Task: estimate the r2SCAN meta-GGA result for ZnAgAsO4 (I-4, tetragonal) (+1.5% (001) biaxial strain, out-of-plane dimension fixed) (remark: doubtful: two programs disagree under PBEsol).
Answer: shortest bond length from As to its first coordination sphere 1.697 Å and maximum first-shell bond length around arsenic 1.697 Å

Task: estimate the r2SCAN meta-GGA result for Al5GaP5As (Cm, monoclinic).
Answer: shortest bond length from As to its first coordination sphere 2.425 Å and maximum first-shell bond length around arsenic 2.439 Å